Task: estimate the r²SCAN result for a (11$\bar{2}$0) slab of α-GeTe (space group No. 160) (16.9 Å film) (remark: doubtful: it includes the strain energy of another functional's geometry).
Answer: surface energy 0.30 J/m²

Task: estimate the GGA-PBEsol result for a (100) slab of ordered Sc$_{0.8}$In$_{0.2}$N (space group No. 12) (13.8 Å film).
Answer: surface energy 3.32 J/m²

Task: estimate the PET-MAD-S 1.6 (machine-learned potential) result for a (110) slab of rock-salt InN (8.2 Å film).
Answer: surface energy 1.84 J/m²

Task: estimate the GGA-PBEsol result for a (100) slab of Pb$_2$Be$_2$MgS$_5$ (space group No. 12) (6.4 Å film) (remark: doubtful: it includes the strain energy of another functional's geometry).
Answer: surface energy 0.17 J/m²

Task: estimate the PET-MAD-S 1.6 (machine-learned potential) result for a (010) slab of ordered Ta$_{0.25}$Nb$_{0.75}$Ru (space group No. 65) (11.9 Å film).
Answer: surface energy 2.99 J/m²

Task: estimate the PET-OMat-S (machine-learned potential) result for a (11$\bar{2}$0) slab of α-NaFeO$_2$ (6.1 Å film) (remark: not the ground state).
Answer: surface energy 1.61 J/m²

Q: What does MACE-MPA-0+D3(BJ) (machine-learned potential) give for a (100) slab of tetragonal SrTiO$_3$ (space group No. 140) (5.6 Å film)?
A: The surface energy is 1.19 J/m².

Q: What does GGA-PBEsol give for the (10-10) surface of AgLiCl2 (space group R-3m) (4.3 Å film)?
A: The surface energy is 0.25 J/m².

Q: What does GGA-PBE give for a (100) slab of Na$_3$Ag$_2$Cl$_5$ (space group No. 12) (17.2 Å film)?
A: The surface energy is 0.37 J/m².

Q: What does SevenNet-l3i5 (machine-learned potential) give for a (110) slab of CsCl-type NiAl (10.2 Å film)?
A: The surface energy is 1.50 J/m².

Task: estimate the DFT-LDA result for a (11$\bar{2}$0) slab of LiNbS$_3$ (space group No. 161) (9.5 Å film) (remark: doubtful: it includes the strain energy of another functional's geometry).
Answer: surface energy 0.62 J/m²

Q: What does r²SCAN give for the (100) surface of C54 TiSi2 (space group Fddd) (7.2 Å film) (remark: doubtful: it includes the strain energy of another functional's geometry)?
A: The surface energy is 2.15 J/m².

Task: estimate the PET-OMAD-S (machine-learned potential) result for a (110) slab of B2 TiOs (space group No. 221) (10.8 Å film).
Answer: surface energy 2.91 J/m²

Q: What does PET-MAD-S 1.6 (machine-learned potential) give for the (010) surface of TaNb2CN2 (space group Imm2) (6.6 Å film)?
A: The surface energy is 1.39 J/m².

Q: What does MS2 give for the (0001) surface of hexagonal Na3Bi (space group P63/mmc) (19.3 Å film) (remark: doubtful: it includes the strain energy of another functional's geometry)?
A: The surface energy is 0.27 J/m².

Q: What does vdW-DF give for the (100) surface of Sn2SSe (space group Pmn21) (6.2 Å film) (remark: doubtful: it includes the strain energy of another functional's geometry)?
A: The surface energy is 0.43 J/m².

Task: estimate the GGA-PBEsol result for the (100) surface of PtNiGe (space group I-4m2) (7.7 Å film) (remark: doubtful: it includes the strain energy of another functional's geometry).
Answer: surface energy 1.69 J/m²

Task: estimate the PET-OMAD-S (machine-learned potential) result for a (110) slab of α-CuInSe$_2$ (6.1 Å film).
Answer: surface energy 0.35 J/m²

Q: What does MACE-MPA-0 (machine-learned potential) give for a (010) slab of ordered Ga$_{0.8}$Al$_{0.2}$As (space group No. 8) (6.1 Å film)?
A: The surface energy is 0.60 J/m².

Task: estimate the PET-OMAD-S (machine-learned potential) result for a (111) slab of LaB$_6$ (space group No. 221) (7.2 Å film).
Answer: surface energy 1.55 J/m²

Q: What does GGA-PBEsol give for the (10-10) surface of YAgSi (space group P-62m) (18.0 Å film)?
A: The surface energy is 1.68 J/m².

Q: What does GGA-PBE give for a (10$\bar{1}$0) slab of ordered HgS$_{0.5}$Se$_{0.5}$ (space group No. 186) (7.5 Å film)?
A: The surface energy is 0.17 J/m².

Task: estimate the GGA-PBE result for a (100) slab of ScNbB$_2$ (space group No. 31) (4.7 Å film).
Answer: surface energy 2.46 J/m²

Task: estimate the RPBE result for the (010) surface of Ge3SSeTe (space group Cm) (6.0 Å film) (remark: doubtful: it includes the strain energy of another functional's geometry).
Answer: surface energy 0.17 J/m²